First-principles data

Sr$_{9}$Ni$_{7}$O$_{21}$ [R-3c]; r2SCAN+U; bulk modulus B 117 GPa
BiBeSiBO$_{6}$ [Pca2$_{1}$]; r2SCAN; bulk modulus B 32 GPa